Task: estimate the r²SCAN+rVV10 result for SiMe3(NHSiMe3) adsorbed on α-cristobalite SiO2(101) with 4.9 single silanols per nm² (coverage 0.61 per nm², intact).
Answer: smallest H-acceptor separation among surface-donated O-H···N hydrogen bonds 1.75 Å, largest Δd(Si-N) on adsorption 0.035 Å and largest Δd(Si-C) on adsorption -0.011 Å